First-principles data

rev-vdW-DF2 predicts that solid Zr(C9H20N3)2Cl2 (C9H20N3 has SMILES CCN=C([N-]C(C)(C)C)N(C)C) (molecular crystal, space group P21/c, 4 formula units per primitive cell, an ordered model of a disordered crystal) has a Zr-Cl bond length (avg.) of 2.468 Å, a Zr-N bond length (avg.) of 2.219 Å, a nearest H–H distance between neighbouring molecules of 2.07 Å, a nearest C–C distance between neighbouring molecules of 3.34 Å and a shortest C···H contact between neighbouring molecules of 2.79 Å.